First-principles data

formula; system; theory; remark; pKa at 25 °C
aqueous-phase conversion of [Hg(C2H3O2)(H2O)3]⁺ to [Hg(C2H3O2)(OH)(H2O)2] with release of H⁺; ligand, in any protonation state: acetate; PBE0-D3(BJ)/SMD//B3LYP-D4 with no outer waters and a literature proton hydration energy; "the same calculation in ωB97M-V/SMD missed its lab check; the method's mean absolute error on like measurements is 4.1 log units"; -0.9
aqueous-phase conversion of [Au(C2O4)(H2O)2]⁺ to [Au(C2O4)(OH)(H2O)] with release of H⁺; ligand, in any protonation state: oxalate; r2SCAN-D4/SMD//B3LYP-D4 with no outer waters and a literature proton hydration energy; "the same calculation in ωB97M-V/SMD missed its lab check; the method's mean absolute error on like measurements is 4.0 log units"; -8.0